| Formula | Case | Theory | Remark | Result |
|---|---|---|---|---|
| Sn4 cluster on Cu(100) | lowest form found, unreacted with the surface | GGA-PBEsol | the same calculation in r2SCAN+rVV10 missed its lab check | E$_b$/n relative to isolated adatoms (positive = attractive) 0.17 eV; E_(N−1) + E$_1$ − E$_N$ (adsorbed clusters and isolated adatom) 0.30 eV; energy required to break up into separate 2- and 2-atom clusters on the surface 0.40 eV |
| 2-atom Ru cluster on TiN(111) capped by 1 ML NH occupying the N sites of the following layer | lowest form found, unreacted with the surface | RPBE | the same calculation in r2SCAN+rVV10 missed its lab check; rests on an intact structure that is metastable against reacting with the surface; an idealized termination | E$_b$/n relative to isolated adatoms (positive = attractive) -0.03 eV; E_(N−1) + E$_1$ − E$_N$ (adsorbed clusters and isolated adatom) -0.06 eV; per-atom energy with the bulk metal as zero 3.53 eV; energy released per atom on forming the adsorbed cluster from free gas-phase atoms (positive if exothermic) 2.44 eV |
| Rh_2 on clean α-Al$_2$O$_3$(0001) | lowest form found, unreacted with the surface | GGA-PBEsol | the same calculation in r2SCAN+rVV10 missed its lab check; the flat form isn't level | E$_b$/n relative to isolated adatoms (positive = attractive) 0.80 eV; E_(N−1) + E$_1$ − E$_N$ (adsorbed clusters and isolated adatom) 1.61 eV; per-atom energy with the bulk metal as zero 3.40 eV; energy released per atom on forming the adsorbed cluster from free gas-phase atoms (positive if exothermic) 3.27 eV |
| W4 cluster adsorbed on clean ZrN(100) | lowest form found, unreacted with the surface | GGA-PBEsol | the same calculation in r2SCAN+rVV10 missed its lab check | E$_b$/n relative to isolated adatoms (positive = attractive) 1.96 eV; E_(N−1) + E$_1$ − E$_N$ (adsorbed clusters and isolated adatom) 3.56 eV; per-atom energy with the bulk metal as zero 2.39 eV; energy released per atom on forming the adsorbed cluster from free gas-phase atoms (positive if exothermic) 6.76 eV; energy required to break up into separate 2- and 2-atom clusters on the surface 3.30 eV |
| 6-atom Ti cluster on bare Ta-terminated θ-TaN(0001) | lowest form found, unreacted with the surface | RPBE | the same calculation in r2SCAN+rVV10 missed its lab check; a larger cell may hold a lower, longer shape | E$_b$/n relative to isolated adatoms (positive = attractive) -0.01 eV; E_(N−1) + E$_1$ − E$_N$ (adsorbed clusters and isolated adatom) -0.25 eV; per-atom energy with the bulk metal as zero -0.04 eV; energy released per atom on forming the adsorbed cluster from free gas-phase atoms (positive if exothermic) 4.85 eV; energy required to break up into separate 4- and 2-atom clusters on the surface 0.03 eV; energy required to break up into separate 3- and 3-atom clusters on the surface -0.55 eV |
| Ir_6 supported on CH$_3$-passivated Si(111), every top-layer Si atom capped by a single CH$_3$ | lowest form found, unreacted with the surface | GGA-PBEsol | the same calculation in r2SCAN+rVV10 missed its lab check; may include a change of the surface itself; an atom lies within the surface; includes the cost of raising sunken adatoms to the surface; a larger cell may hold a lower, longer shape; rests on an intact structure that is metastable against reacting with the surface; a cluster changed between flat and heaped in this method; the flat form isn't level | E$_b$/n relative to isolated adatoms (positive = attractive) 0.09 eV; E_(N−1) + E$_1$ − E$_N$ (adsorbed clusters and isolated adatom) 1.23 eV |
| Mo_n cluster (n = 3) on silylated α-cristobalite SiO$_2$(101) (OSiMe3 coverage 2.4 nm⁻², OH coverage 2.4 nm⁻²) | lowest form found, unreacted with the surface | r2SCAN+rVV10 | this method missed its lab check; an atom lies within the surface; may include a change of the surface itself; rests on an intact structure that is metastable against reacting with the surface | E$_b$/n relative to isolated adatoms (positive = attractive) 1.47 eV; E_(N−1) + E$_1$ − E$_N$ (adsorbed clusters and isolated adatom) 1.76 eV |
| Bi2 cluster on Mo(110) | lowest form found, unreacted with the surface | r2SCAN+rVV10 | this method missed its lab check | E$_b$/n relative to isolated adatoms (positive = attractive) -0.07 eV; E_(N−1) + E$_1$ − E$_N$ (adsorbed clusters and isolated adatom) -0.14 eV; energy released per atom on forming the adsorbed cluster from free gas-phase atoms (positive if exothermic) 4.32 eV |
| Co3 cluster adsorbed on monolayer WS$_2$ | lowest form found, unreacted with the surface | r2SCAN+rVV10 | this method missed its lab check; rests on an intact structure that is metastable against reacting with the surface | E$_b$/n relative to isolated adatoms (positive = attractive) 0.42 eV; E_(N−1) + E$_1$ − E$_N$ (adsorbed clusters and isolated adatom) 0.83 eV; energy released per atom on forming the adsorbed cluster from free gas-phase atoms (positive if exothermic) 2.56 eV |
| Cu2 cluster adsorbed on clean NiAl(110) | lowest form found, unreacted with the surface | RPBE | the same calculation in r2SCAN+rVV10 missed its lab check | E$_b$/n relative to isolated adatoms (positive = attractive) 0.05 eV; E_(N−1) + E$_1$ − E$_N$ (adsorbed clusters and isolated adatom) 0.11 eV; per-atom energy with the bulk metal as zero 0.40 eV; energy released per atom on forming the adsorbed cluster from free gas-phase atoms (positive if exothermic) 2.64 eV |
| a 3-atom W cluster on monolayer MoSe2 | lowest form found, unreacted with the surface | r2SCAN+rVV10 | this method missed its lab check; rests on an intact structure that is metastable against reacting with the surface; the flat form isn't level | E$_b$/n relative to isolated adatoms (positive = attractive) 2.11 eV; E_(N−1) + E$_1$ − E$_N$ (adsorbed clusters and isolated adatom) 3.80 eV; per-atom energy with the bulk metal as zero 4.66 eV; energy released per atom on forming the adsorbed cluster from free gas-phase atoms (positive if exothermic) 3.69 eV |
| Ti2 cluster adsorbed on clean InP(110) | lowest form found, including any reaction with the surface | GGA-PBEsol | the same calculation in r2SCAN+rVV10 missed its lab check; an atom lies within the surface; it reacts with the surface, and a lower structure may well be missing | E$_b$/n relative to isolated adatoms (positive = attractive) 0.46 eV; per-atom energy with the bulk metal as zero 0.41 eV; energy released per atom on forming the adsorbed cluster from free gas-phase atoms (positive if exothermic) 5.41 eV |
| a 3-atom Cu cluster on monolayer 1T-PtSe2 | lowest form found, unreacted with the surface | rev-vdW-DF2 | the same calculation in r2SCAN+rVV10 missed its lab check; rests on an intact structure that is metastable against reacting with the surface | E$_b$/n relative to isolated adatoms (positive = attractive) 0.30 eV; E_(N−1) + E$_1$ − E$_N$ (adsorbed clusters and isolated adatom) 0.67 eV; per-atom energy with the bulk metal as zero 1.48 eV; energy released per atom on forming the adsorbed cluster from free gas-phase atoms (positive if exothermic) 2.12 eV |
| Au6 cluster on Ir(111) | lowest form found, unreacted with the surface | GGA-PBEsol | the same calculation in r2SCAN+rVV10 missed its lab check; a larger cell may hold a lower, longer shape | E$_b$/n relative to isolated adatoms (positive = attractive) 0.27 eV; E_(N−1) + E$_1$ − E$_N$ (adsorbed clusters and isolated adatom) 0.44 eV; per-atom energy with the bulk metal as zero 0.10 eV; energy released per atom on forming the adsorbed cluster from free gas-phase atoms (positive if exothermic) 3.63 eV; energy required to break up into separate 4- and 2-atom clusters on the surface 0.65 eV; energy required to break up into separate 3- and 3-atom clusters on the surface 0.75 eV |
| Ni5 cluster adsorbed on monolayer WSe$_2$ | lowest form found, unreacted with the surface | GGA-PBEsol | the same calculation in r2SCAN+rVV10 missed its lab check; rests on an intact structure that is metastable against reacting with the surface | E$_b$/n relative to isolated adatoms (positive = attractive) 0.12 eV; E_(N−1) + E$_1$ − E$_N$ (adsorbed clusters and isolated adatom) 0.16 eV; per-atom energy with the bulk metal as zero 1.95 eV; energy released per atom on forming the adsorbed cluster from free gas-phase atoms (positive if exothermic) 3.51 eV; energy required to break up into separate 3- and 2-atom clusters on the surface 0.39 eV |
| Ni6 cluster on Ru(0001) | lowest form found, unreacted with the surface | RPBE | the same calculation in r2SCAN+rVV10 missed its lab check | E$_b$/n relative to isolated adatoms (positive = attractive) 0.33 eV; E_(N−1) + E$_1$ − E$_N$ (adsorbed clusters and isolated adatom) 0.57 eV; per-atom energy with the bulk metal as zero 0.20 eV; energy released per atom on forming the adsorbed cluster from free gas-phase atoms (positive if exothermic) 3.93 eV; energy required to break up into separate 4- and 2-atom clusters on the surface 0.94 eV; energy required to break up into separate 3- and 3-atom clusters on the surface 0.78 eV |
| a 2-atom In cluster on a free monolayer of MoS2, with one top S in 16 missing | lowest form found, unreacted with the surface | r2SCAN+rVV10 | this method missed its lab check; each separated part has a vacancy of its own; the flat form isn't level | E$_b$/n relative to isolated adatoms (positive = attractive) -0.16 eV; E_(N−1) + E$_1$ − E$_N$ (adsorbed clusters and isolated adatom) -0.33 eV |
| Mn_5 on 2D hexagonal BN (monolayer) | lowest form found, unreacted with the surface | r2SCAN+rVV10 | this method missed its lab check | E$_b$/n relative to isolated adatoms (positive = attractive) 1.21 eV; E_(N−1) + E$_1$ − E$_N$ (adsorbed clusters and isolated adatom) 1.95 eV; energy released per atom on forming the adsorbed cluster from free gas-phase atoms (positive if exothermic) 1.37 eV; energy required to break up into separate 3- and 2-atom clusters on the surface 3.23 eV |
| Cu2 cluster adsorbed on clean GaN(10-10) | lowest form found, unreacted with the surface | r2SCAN+rVV10 | this method missed its lab check; the flat form isn't level | E$_b$/n relative to isolated adatoms (positive = attractive) 0.34 eV; E_(N−1) + E$_1$ − E$_N$ (adsorbed clusters and isolated adatom) 0.68 eV; per-atom energy with the bulk metal as zero 1.26 eV; energy released per atom on forming the adsorbed cluster from free gas-phase atoms (positive if exothermic) 2.88 eV |
| Ag2 cluster adsorbed on clean GaAs(110) | lowest form found, unreacted with the surface | GGA-PBEsol | the same calculation in r2SCAN+rVV10 missed its lab check | E$_b$/n relative to isolated adatoms (positive = attractive) 0.45 eV; E_(N−1) + E$_1$ − E$_N$ (adsorbed clusters and isolated adatom) 0.91 eV; per-atom energy with the bulk metal as zero 0.75 eV; energy released per atom on forming the adsorbed cluster from free gas-phase atoms (positive if exothermic) 2.34 eV |
| adsorbed silver cluster of 3 atoms on graphene | lowest form found, unreacted with the surface | r2SCAN+rVV10 | this method missed its lab check | E$_b$/n relative to isolated adatoms (positive = attractive) 1.01 eV; E_(N−1) + E$_1$ − E$_N$ (adsorbed clusters and isolated adatom) 1.26 eV; per-atom energy with the bulk metal as zero 1.88 eV; energy released per atom on forming the adsorbed cluster from free gas-phase atoms (positive if exothermic) 1.29 eV |
| a 6-atom Pt cluster on bare WC(0001), ending in W | lowest form found, unreacted with the surface | GGA-PBEsol | the same calculation in r2SCAN+rVV10 missed its lab check; a larger cell may hold a lower, longer shape | E$_b$/n relative to isolated adatoms (positive = attractive) 0.19 eV; E_(N−1) + E$_1$ − E$_N$ (adsorbed clusters and isolated adatom) 0.51 eV; per-atom energy with the bulk metal as zero -0.74 eV; energy required to break up into separate 4- and 2-atom clusters on the surface 0.60 eV; energy required to break up into separate 3- and 3-atom clusters on the surface 0.56 eV |
| Ti5 cluster on W(110) | lowest form found, unreacted with the surface | GGA-PBEsol | the same calculation in r2SCAN+rVV10 missed its lab check | E$_b$/n relative to isolated adatoms (positive = attractive) 0.36 eV; E_(N−1) + E$_1$ − E$_N$ (adsorbed clusters and isolated adatom) 0.41 eV; per-atom energy with the bulk metal as zero -0.39 eV; energy released per atom on forming the adsorbed cluster from free gas-phase atoms (positive if exothermic) 6.21 eV; energy required to break up into separate 3- and 2-atom clusters on the surface 0.69 eV |
| Ru_4/m-ZrO$_2$(-111) (clean surface) | lowest form found, unreacted with the surface | rev-vdW-DF2 | the same calculation in r2SCAN+rVV10 missed its lab check; rests on an intact structure that is metastable against reacting with the surface | E$_b$/n relative to isolated adatoms (positive = attractive) 1.32 eV; E_(N−1) + E$_1$ − E$_N$ (adsorbed clusters and isolated adatom) 2.14 eV |
| W6 cluster adsorbed on clean TaC(100) | lowest form found, unreacted with the surface | RPBE | the same calculation in r2SCAN+rVV10 missed its lab check; a larger cell may hold a lower, longer shape | E$_b$/n relative to isolated adatoms (positive = attractive) 2.05 eV; E_(N−1) + E$_1$ − E$_N$ (adsorbed clusters and isolated adatom) 2.02 eV; per-atom energy with the bulk metal as zero 1.74 eV; energy released per atom on forming the adsorbed cluster from free gas-phase atoms (positive if exothermic) 5.92 eV; energy required to break up into separate 4- and 2-atom clusters on the surface 2.05 eV; energy required to break up into separate 3- and 3-atom clusters on the surface 3.54 eV |
| cluster of 2 Rh atoms on adsorbate-free Ge(100) in the p(2×2) buckled-dimer reconstruction | lowest form found, including any reaction with the surface | r2SCAN+rVV10 | this method missed its lab check; an atom lies within the surface; may include a change of the surface itself; it reacts with the surface, and a lower structure may well be missing | E$_b$/n relative to isolated adatoms (positive = attractive) 0.68 eV |
| Rh6 cluster adsorbed on clean TiC(100) | lowest form found, unreacted with the surface | r2SCAN+rVV10 | this method missed its lab check; a larger cell may hold a lower, longer shape; the program warned about an electronic state | E$_b$/n relative to isolated adatoms (positive = attractive) 0.75 eV; per-atom energy with the bulk metal as zero 0.88 eV; energy released per atom on forming the adsorbed cluster from free gas-phase atoms (positive if exothermic) 4.91 eV |
| a 2-atom Au cluster on Ti(0001) | lowest form found, unreacted with the surface | GGA-PBEsol | the same calculation in r2SCAN+rVV10 missed its lab check; the program warned about an electronic state; the slab's magnetism may be an artefact | E$_b$/n relative to isolated adatoms (positive = attractive) -0.03 eV; E_(N−1) + E$_1$ − E$_N$ (adsorbed clusters and isolated adatom) -0.06 eV; per-atom energy with the bulk metal as zero -0.93 eV; energy released per atom on forming the adsorbed cluster from free gas-phase atoms (positive if exothermic) 4.67 eV |
| W3 cluster adsorbed on clean MgO(100) | lowest form found, unreacted with the surface | rev-vdW-DF2 | the same calculation in r2SCAN+rVV10 missed its lab check; a lower structure may have been missed; the flat form isn't level | E$_b$/n relative to isolated adatoms (positive = attractive) 2.80 eV; E_(N−1) + E$_1$ − E$_N$ (adsorbed clusters and isolated adatom) 4.16 eV; per-atom energy with the bulk metal as zero 4.26 eV; energy released per atom on forming the adsorbed cluster from free gas-phase atoms (positive if exothermic) 4.47 eV |